According to MACE-MPA-0 (machine-learned potential), GaSbAl2N2As2 in P3m1 (1 + 1 superlattice) has a Voigt–Reuss–Hill shear modulus of 13.22 GPa, a Hill-averaged Young's modulus of 37.59 GPa, a C11 of 107.7 GPa, a C12 of 81.84 GPa, a C13 of 60.62 GPa and a C33 of 104.4 GPa.
According to r²SCAN+rVV10, a 2D slab of S2 W1 (180°-twisted bilayer with S in the hollow position) has a calculated E_gap of 1.56 eV.
According to PBE, Cd2 Mn1 Ni1 S4 in #156 ((2+2) SL) has a net magnetization of 0.79 Bohr magnetons per atom.
At the MACE-MPA-0 (machine-learned potential) level, Ge1 Ni1 Pt1 Ru2 Si3 in #6 ((2+2) SL) shows an average volume per atom of 14.1 Å³ per atom.
At the PET-OMat-S (machine-learned potential) level, Cd2Zn2SeTe3 in Pmm2 shows an average volume per atom of 31.2 Å³ per atom.
At the EAM (force field) level, Fe1 Ni2 Pt1 in #25 shows a Debye temperature Θ_D from the average sound velocity of 303.1 K.
According to LDA, ordered Cd0.5Zn0.5O in #123 (remark: doubtful) has a mean density of states in a window of roughly ±0.4 eV centred on E_F of 0.040 states/eV per atom.
According to rVV10, a 2D slab of Cr1 Se2 (bilayer, one layer rotated by 180°, Se directly above Se) has a net magnetization of 0.71 Bohr magnetons per atom.
According to PET-OMat-S (machine-learned potential), Co2 Ge2 Ni1 Pt1 Si2 in #99 ((2+2) SL) has an average volume per atom of 13.1 Å³ per atom.
At the PBEsol level, ordered In0.5Al0.25Ga0.25P in #115 ((1+1) SL) shows a CBM effective mass of 0.12 mₑ.
According to PBEsol, Co1 O1 Se1 Zn1 in #156 has a near-E_F spin polarization of -77.67 % and a largest atomic spin magnetic moment of 2.338 μB.
At the PBEsol level, ordered Mg0.25Cd0.25Hg0.5Te in #6 ((1+1) SL) shows an average volume per atom of 34.3 Å³ per atom.
According to PBE, MoSeTe in P-6m2 has a calculated E_gap of 0.59 eV.
According to r²SCAN+rVV10, ordered W0.5Mo0.5SeS in #156 ((4+4) SL) has an enthalpy of formation of -0.85 eV per atom.
At the PBE level, Al2PSb in R3m shows an enthalpy of formation of -0.31 eV per atom.
At the PBEsol level, O3 S1 Sr1 in #11 shows an average volume per atom of 13.9 Å³ per atom.
According to SevenNet-l3i5 (machine-learned potential), Co3 Pd1 in #44 has an average volume per atom of 12.3 Å³ per atom.
According to PET-OMat-S+D3(BJ) (machine-learned potential), a 2D slab of In1 S1 (180°-twisted bilayer with S in the hollow position) has a binding energy per unit area between the two layers of 0.281 J/m².
According to optB86b-vdW, Ge1 Se4 V1 in #164 ((2+2) SL) has a net magnetization of 0.17 Bohr magnetons per atom.
At the MACE-MPA-0 (machine-learned potential) level, ordered Ga1.5Al0.5NSb in #8 shows a Voigt–Reuss–Hill shear modulus of 16.61 GPa, a Hill-averaged Young's modulus of 44.67 GPa, a highest Γ-point phonon frequency of the simulation cell of 698.1 1/cm, a Hill-averaged Poisson ratio of 0.345, a longitudinal sound velocity v_l (polycrystalline) of 3.578 km s⁻¹ and an aggregate shear-wave velocity V_S of 1.741 km s⁻¹.
According to LDA, AlGaPAs in P-4m2 (4 + 4 superlattice) has a hole effective mass (harmonic mean over directions) of 0.236 mₑ.
At the PBE level, Ga2 La1 Pd2 in #129 shows an average volume per atom of 20.0 Å³ per atom.
At the PBE+D3(BJ) level, a 2D slab of Ga1 Se1 shows a VBM depth below vacuum of 5.83 eV.
According to r²SCAN, a 2D slab of Nb1 O1 S1 (180°-twisted bilayer, O-on-S stacking) has a mean density of states in a window of roughly ±0.2 eV centred on E_F of 1.187 states/eV per atom.
According to GW (G₀W₀@PBE), anatase TiO2 has a calculated E_gap of 3.52 eV. Experimentally, it has a band gap of 3.2 eV (anatase, bulk).
At the PBE+D3(BJ) level, a sheet of ZrSSe (two layers, turned 180°, Se over S) (remark: doubtful) shows an electron affinity χ of 5.24 eV.
At the r²SCAN level, Ag1 Cu1 In1 Ni1 in #123 ((1+1) SL) shows an average volume per atom of 14.8 Å³ per atom.
According to LDA, Co2 Ir2 Pt1 Ru1 in #6 ((2+2) SL) has an average distance from Ru to its 12 nearest neighbors of 2.620 Å and an average distance from Pt to its 12 nearest neighbors of 2.671 Å.
According to HSE06@PBE, a 2D slab of ordered In0.5Ga0.5S (180°-twisted bilayer, S-on-In stacking) has a calculated E_g^dir of 2.326 eV.
At the r²SCAN+D3(BJ) level, a 2D slab of ordered In0.5Ga0.5O (180°-twisted bilayer with O in the hollow position) (remark: doubtful) shows a VBM depth below vacuum of 7.66 eV.
According to PBEsol, Co1 Mn1 Ni6 in #38 has a calculated E_gap of 0.00 eV.
At the AM05 level, ScYInGaN4 in R3m (1 + 1 superlattice) shows a CBM effective mass of 0.34 mₑ.